First-principles data

We ran harmonic transition-state theory on RPBE//rev-vdW-DF2 on CH₃NH₂(ads) → CH₃NH(ads) + H(ads) on Al-terminated θ-phase CuAl₂(001) and found that its decadic logarithm of the forward rate coefficient in s⁻¹ at 200 °C is 4.8, its decadic logarithm of the forward rate coefficient in s⁻¹ at 300 °C is 6.3, its decadic logarithm of the forward rate coefficient in s⁻¹ at 400 °C is 7.4, its log10 of the reverse reaction rate per site in s⁻¹ at unit coverages and 300 °C is 4.0 and its log10 of the fraction of gas-phase collisions with the surface that lead to reaction at 300 °C is -5.4. When the reaction Ru(dmbd)(CO)3* → Ru(CO)3* + dmbd* on Ru(0001) precovered with 5.0 O per nm² (1.59 nm² cell, dmbd: 2,3-dimethylbutadiene) is calculated with harmonic transition-state theory on r²SCAN+rVV10//rev-vdW-DF2 (remark: the same calculation in rev-vdW-DF2 missed its lab check on clean surfaces' barriers; the layer rearranges into a higher form than its reference, and a lower one may exist; a lower path may have been missed; only an estimate, as no saddle converged; may be too fast, as any rise to the separated fragments isn't counted; further bonds break past the saddle), the decadic logarithm of the forward rate coefficient in s⁻¹ at 200 °C is -9.7, the decadic logarithm of the forward rate coefficient in s⁻¹ at 300 °C is -5.8, the decadic logarithm of the forward rate coefficient in s⁻¹ at 400 °C is -3.1 and the decadic logarithm of the reactive sticking coefficient at 300 °C in the absence of blocking by the layer is 0.0. When MoOCl₄* dissociation to MoCl₄* + O* over the hexagonal MoSi₂(101̄1) surface with Si termination is calculated with harmonic transition-state theory on RPBE//rev-vdW-DF2 (remark: it probably has a faster way to split; only an estimate, as no saddle converged; further bonds break past the saddle), the decadic logarithm of the forward rate coefficient in s⁻¹ at 200 °C is 7.2, the decadic logarithm of the forward rate coefficient in s⁻¹ at 300 °C is 8.2, the decadic logarithm of the forward rate coefficient in s⁻¹ at 400 °C is 9.0 and the log10 of the fraction of gas-phase collisions with the surface that lead to reaction at 300 °C is 0.0. We ran harmonic transition-state theory on RPBE//rev-vdW-DF2 on the reaction MoCp2Cl2* + SiH3* → MoCp2Cl* + SiH3Cl* on Mo(110) (remark: the barrier may be far too high, as the path may not begin at the reactant's lowest pose; only an estimate, as no saddle converged) and found that its common logarithm of the rate constant of the forward reaction in s⁻¹ per site, at 200 °C and unit coverages is -6.7, its common logarithm of the rate constant of the forward reaction in s⁻¹ per site, at 300 °C and unit coverages is -3.2, its common logarithm of the rate constant of the forward reaction in s⁻¹ per site, at 400 °C and unit coverages is -0.7 and its log10 of the reverse reaction rate per site in s⁻¹ at unit coverages and 300 °C is -18.8.